Computed values

## Li4Cu3Ti2O9 in C2/m
r²SCAN results
calculated band gap: 1.2 eV